Calculations on Ni₃AuSn₆ (C2/m, No. 12) with PBEsol+DMFT yield a computed band gap Eg of 0.00 eV.
Calculations on the (001) surface of NiSeS (P2₁3, No. 198) (14.2 Å film) with r2SCAN+rVV10 yield a computed band gap Eg of 0.00 eV.